Computed values

We ran DFT-r2SCAN on neutral nitrogen on the carbon site in Nb₂Ta₃CN₄ (P3m1, trigonal) (supercell size: 40 atoms) and found that its density of states N(E) averaged over approximately E_F ± 0.4 eV is 0.264 states/eV per atom.
When a platinum-for-ruthenium substitution in TaRuRhNi intermetallic (Pmmm, orthorhombic) (substitution level 1/8) is calculated with DFT-r2SCAN, the density of states N(E) averaged over approximately E_F ± 0.4 eV is 0.740 states/eV per atom.
We ran DFT-HSE06 on a neutral Zn vacancy in Y3PdZn2 (P4/mmm) (24-atom cell) and found that its density of states N(E) averaged over approximately E_F ± 0.4 eV is 0.592 states/eV per atom.
When a neutral missing silicon atom (site 4 of 11) in Ge₄Si₁₁C (Cm, monoclinic) (supercell size: 32 atoms) is calculated with OFR2, the density of states N(E) averaged over approximately E_F ± 0.4 eV is 0.161 states/eV per atom.
We ran DFT-PBEsol on AgNi₂Pd₂Sn intermetallic (Imm2, orthorhombic) and found that its density of states N(E) averaged over approximately E_F ± 0.4 eV is 0.968 states/eV per atom.
When a magnesium-for-silver substitution in Pt₆AgSn intermetallic (P4/mmm, tetragonal) (substitution level 1/4) is calculated with mBEEF, the density of states N(E) averaged over approximately E_F ± 0.4 eV is 0.778 states/eV per atom.
When Zn substituting for Pt (next to 4 Ag and 8 Pt) in ZrPt6Ag (P4/mmm) (16.7% Zn) is calculated with DFT-r2SCAN, the density of states N(E) averaged over approximately E_F ± 0.4 eV is 0.378 states/eV per atom.
When neutral ruthenium on the platinum site (site 3 of 3) in Ti₂RuPt₅ intermetallic (Pbam, orthorhombic) (supercell size: 32 atoms) is calculated with DFT-r2SCAN, the density of states N(E) averaged over approximately E_F ± 0.4 eV is 0.519 states/eV per atom.
When neutral hafnium on the tantalum site (site 5 of 5) in hafnium tantalum carbide HfTa₇C₈ (P2/m, monoclinic) (supercell size: 32 atoms) is calculated with DFT-PBEsol, the density of states N(E) averaged over approximately E_F ± 0.4 eV is 0.290 states/eV per atom.
We ran DFT-PBEsol on Al4N2PAs (Cm) and found that its density of states N(E) averaged over approximately E_F ± 0.4 eV is 0.133 states/eV per atom.
When a sodium-for-calcium substitution in Ca₂PdAl₃ intermetallic (P6₃/mmc, hexagonal) (substitution level 1/12) is calculated with DFT (LDA), the density of states N(E) averaged over approximately E_F ± 0.4 eV is 0.436 states/eV per atom.
We ran DFT-r2SCAN on a platinum-for-nickel substitution (next to 2 In, 6 Ni and 3 Sb) in nickel indium tin antimonide Ni₆In₂SnSb (P-6m2, hexagonal) (substitution level 1/24) and found that its density of states N(E) averaged over approximately E_F ± 0.4 eV is 0.589 states/eV per atom.